Simulation summary

Ba(OH)I (P213) | r2SCAN meta-GGA | net magnetic moment 0.00 μB/atom
La3CuBr3 (Pm-3m, #221) | r2SCAN+rVV10 | net magnetic moment 0.00 μB/atom
K2PtCl4 (P4/mmm, #123) | DFT (PBE) | net magnetic moment 0.00 μB/atom
CsRb2LuF6 (P42/n, #86) | r2SCAN meta-GGA | net magnetic moment 0.00 μB/atom
Dy3Sc2S6 (C2/m, #12) | r2SCAN meta-GGA (remark: 4f moments left out) | net magnetic moment 0.00 μB/atom
WSeS (P-3m1, #164) | r2SCAN+rVV10 | net magnetic moment 0.00 μB/atom
Li2PdZn (F-43m, #216) | DFT (PBE) | net magnetic moment 0.00 μB/atom
Sr3SnS4 (Fmm2, #42) | r2SCAN meta-GGA | net magnetic moment 0.00 μB/atom
CsBr2Cl (Pmc21, #26) | r2SCAN+rVV10 | net magnetic moment 0.00 μB/atom
LiNbTe2 (P-3m1) | r2SCAN meta-GGA | net magnetic moment 0.00 μB/atom
BiInTeSe2 (R3m, #160) | HSE06+D3 | net magnetic moment 0.00 μB/atom
Pd2PbSb (P-6m2, #187) | r2SCAN meta-GGA | net magnetic moment 0.00 μB/atom
N2S3O (Cc, #9) | r2SCAN+D4 | net magnetic moment 0.00 μB/atom
layered perovskite K2ZnF4 | rev-vdW-DF2 | net magnetic moment 0.00 μB/atom
Ba2HgTeO6 (I4/m, #87) | r2SCAN+rVV10 | net magnetic moment 0.00 μB/atom
YPaAl2C3 (P2/m, #10) | r2SCAN meta-GGA | net magnetic moment 0.00 μB/atom
AgGe2As3 (Cmc21, #36) | r2SCAN+D4 | net magnetic moment 0.00 μB/atom
La2Zr2O7 pyrochlore | r2SCAN meta-GGA | net magnetic moment 0.00 μB/atom
NaBaAg (P-6m2, #187) | r2SCAN meta-GGA | net magnetic moment 0.00 μB/atom
CsAsTeO6 (P312, #149) | r2SCAN meta-GGA | net magnetic moment 0.00 μB/atom
AlTe6I3 (R-3c) | r2SCAN+D4 | net magnetic moment 0.00 μB/atom
Zn2NBr (Pna21, #33) | r2SCAN+rVV10 | net magnetic moment 0.00 μB/atom
CaMg5SbAs3 (P3m1, #156) | r2SCAN meta-GGA | net magnetic moment 0.00 μB/atom
BiSeBr (Pmmn) | r2SCAN+rVV10 | net magnetic moment 0.00 μB/atom
Li2PtSi (F-43m, #216) | r2SCAN meta-GGA | net magnetic moment 0.00 μB/atom
ReAlGe (P4/nmm) | r2SCAN meta-GGA | net magnetic moment 0.00 μB/atom
KAgTe (Cmcm) | r2SCAN+rVV10 | net magnetic moment 0.00 μB/atom
C2H5O2N (P32, #145) | vdW-DF2 | net magnetic moment 0.00 μB/atom
LiBiCl4 (P-1) | r2SCAN+rVV10 | net magnetic moment 0.00 μB/atom
ZnGeN2 (P-4m2, #115) | HSE06 hybrid DFT | net magnetic moment 0.00 μB/atom
Sc3PtBe3Si2 (P-62m) | r2SCAN meta-GGA | net magnetic moment 0.00 μB/atom
In2Si2Te3Se3 (R3, #146) | rev-vdW-DF2 | net magnetic moment 0.00 μB/atom